First-principles data

- Cs3H2F in P-3m1: PBEsol+D3 relative energy E_rel (reference: Cmcm structure) -0.04 meV/atom, direction-averaged hole mass mh (harmonic mean) 1.337 m₀
- Hf2FeSi in I-4m2: TM (remark: doubtful: it includes the strain energy of another functional's geometry) relative energy E_rel (reference: Cmcm structure) 47.92 meV/atom
- ScSi2 in Fm-3m: rSCAN (remark: doubtful: it includes the strain energy of another functional's geometry) relative energy E_rel (reference: Cmcm structure) 616.7 meV/atom
- BrI in F-43m: PET-OMAD-S (machine-learned potential) (remark: doubtful: it includes the strain energy of another functional's geometry) relative energy E_rel (reference: Cmcm structure) 565.8 meV/atom
- NaHg in R-3m: rSCAN (remark: doubtful: it includes the strain energy of another functional's geometry) relative energy E_rel (reference: Cmcm structure) 95.46 meV/atom
- CaZn in P4/mmm: vdW-DF3-opt2 (remark: doubtful: it includes the strain energy of another functional's geometry) relative energy E_rel (reference: Cmcm structure) -1.28 meV/atom
- IrSn in Pm-3m: SCAN (remark: doubtful: it includes the strain energy of another functional's geometry) relative energy E_rel (reference: Cmcm structure) 488.7 meV/atom
- PbFBr in P4/nmm: LAK (remark: doubtful: it includes the strain energy of another functional's geometry) relative energy E_rel (reference: Cmcm structure) -54.20 meV/atom
- BaPdSn2 in Pnma: AM05 (remark: doubtful: it includes the strain energy of another functional's geometry) relative energy E_rel (reference: Cmcm structure) 90.06 meV/atom
- NbIr2Co in Amm2: DFT (LDA) (remark: doubtful: it includes the strain energy of another functional's geometry) relative energy E_rel (reference: Cmcm structure) 22.97 meV/atom
- rock salt YC: RPA@r2SCAN relative energy E_rel (reference: Cmcm structure) -131.3 meV/atom